Computed values

rev-vdW-DF2 predicts that Ni(CH3N(CH3)CH2C(CH3)O)(dmap) adsorbed on Al/Ni-terminated NiAl(110) (dmap: 1-dimethylamino-2-propoxide) has a longest Ni–O bond in the adsorbed species of 1.95 angstrom, a longest C–O bond in the adsorbed species of 1.49 angstrom, a d(Ni–N) in the adsorbate of 2.11 angstrom and a longest C–N bond in the adsorbed species of 1.49 angstrom.